Crystal	Symmetry	Theory	Calculated energy gap [eV]
FeCoNi intermetallic	Pnma	PBEsol+DMFT	0.0